Computed values

formula	space group	system	theory	remark	result
clean Si(001)-(2×1) surface	-	band of the wag of AsH2 bonded to Si (one mode per cell) at the reacting site after the step AsH3(g) → AsH2* + H* (at neighbouring atoms of two dimers in one row (bare Si and bare Ge)), 2.4 nm² cell	r2SCAN+rVV10	the product may have lower forms	harmonic wavenumber 584 cm-1; harmonic wavenumber with D in place of H 435 cm-1
alpha-quartz SiO$_2$	P3$_2$21, No. 154	C substitutional on Si paired with K in an interstitial position, charge +1, C1 symmetry, local vibrational mode: the highest of 4	r2SCAN	its lab check passed, but had no case like this; may depend on the cell's size and k-points; may lie within the host's longitudinal optical band	harmonic wavenumber 1256 cm-1; harmonic wavenumber (¹³C in place of ¹²C at the defect's C) 1242 cm-1
β-Si3N4(0001) with 6.0 NH2 and 6.0 NH per nm²	-	band of the Si-C stretch of CH3 bonded to Si (mixed with the skeletal bend at Si bonded to C and three N; the higher in wavenumber of 2 such; one mode per cell) at the reacting site after the step N-H* + SiMe2(NMe2)2 → N-SiMe(NMe2)2* + CH4, 1.5 nm² cell	rev-vdW-DF2	such values missed their lab check in r2SCAN+rVV10; the product may have lower forms	harmonic wavenumber 735 cm-1
baddeleyite (ZrO$_2$)	-	H in an interstitial position paired with H in an interstitial position, charge 0, C1 symmetry, local vibrational mode: the 2nd highest of 4, a rattling of H2 mixed with its rotation, which is far from harmonic	PBEsol at r2SCAN's lattice	-	harmonic wavenumber 1184 cm-1
corundum (Al$_2$O$_3$)	-	C substitutional on Al paired with an Y substitutional on Al, charge +1, C1 symmetry, local vibrational mode: the 2nd highest of 3	PBEsol at r2SCAN's lattice	its lab check passed, but had no case like this	harmonic wavenumber 1399 cm-1
diamond-cubic Ge	Fd$\bar{3}$m, No. 227	substitutional O, at the measured lattice, charge -2, Cs symmetry, local vibrational mode: the highest of 2, an asymmetric Ge-O-Ge stretch	PBEsol	-	harmonic wavenumber (64-site cell, one k-point) 579 cm-1
hydroxylated monoclinic HfO2(-111), with 2.3 terminal OH and 2.3 bridging OH per nm²	-	band of the bend of OH bonded to two Hf (the 2nd highest in wavenumber of 5 such; 2 modes per cell) at the reacting site after the step (O)2HfCl2* + H2O → (O)2HfCl(OH)* + HCl (earlier: HfCl4 binds at O-H and loses Cl as HCl, then the grafted group loses Cl as HCl to another O-H), 1.3 nm² cell	PBEsol	such values missed their lab check in r2SCAN+rVV10; the product may have lower forms	harmonic wavenumber (intensity-weighted mean) 1023 cm-1
4H-SiC	-	C interstitial paired with N in an interstitial position, 4H polytype, charge +1, Cs symmetry, local vibrational mode: the 4th highest of 5, mainly a stretch of Si-C	r2SCAN	may lie within the host's longitudinal optical band	harmonic wavenumber 976 cm-1; harmonic wavenumber (¹³C in place of ¹²C at the defect's C) 970 cm-1
wurtzite GaN	-	N interstitial, charge 0, Cs symmetry, local vibrational mode: the 2nd highest of 4, mostly of atoms other than the defect's N	RPBE at r2SCAN's lattice	-	harmonic wavenumber 777 cm-1
molybdenite (MoS$_2$)	P6$_3$/mmc, No. 194	H in an interstitial position, 2H polytype, at the measured lattice, charge 0, Cs symmetry, local vibrational mode: the 2nd highest of 3, a bend or wag of H across its bond to S	HSE06	-	harmonic wavenumber 649 cm-1